Simulation summary

## Ru2MoAl (Fm-3m), (221) surface
DFT-r2SCAN results
surface energy: 2.44 J/m2

## La3Ru (Pnma), (011) surface
DFT-r2SCAN results
surface energy: 0.71 J/m2

## tetragonal Ir₅CoSc₂B₂ (P4/mbm), (310) surface plane, spin-paired calculation
DFT-r2SCAN results
surface energy: 2.56 J/m2

## 1T-MoS₂, (10-12) surface plane
rev-vdW-DF2 results
remark: perhaps lowered by a distortion
surface energy: 0.36 J/m2